First-principles data

Formula	Symmetry	Theory	Remark	Enthalpy of mixing ΔH_mix from the Cmcm end members WAs and TaAs [meV per atom]
TaW5As6	Amm2	MS-B86bl	doubtful: it includes the strain energy of another functional's geometry	10.76